We ran r2SCAN on monoclinic AlVW4 (C2/m) and found that its free-carrier plasma energy without interband screening is 3.88 eV, its minimum principal-axis bare plasma energy ħω_p,min is 3.41 eV, its energy of the lowest-lying plasmon is 23.01 eV, its solar absorptance of an opaque sample is 43 %, its luminous transmittance T_lum for a 10 nm thin film is 16 % and its bandwidth of hyperbolic dispersion is 0.00 eV.

We ran r2SCAN on tetragonal LaZn4 (I4/mmm) and found that its free-carrier plasma energy without interband screening is 5.17 eV, its minimum principal-axis bare plasma energy ħω_p,min is 4.84 eV, its energy of the lowest-lying plasmon is 12.40 eV, its localised surface plasmon Q factor (−ε1/ε2) for 633 nm light is 0.32, its solar absorptance of an opaque sample is 34 % and its luminous transmittance T_lum for a 10 nm thin film is 28 %.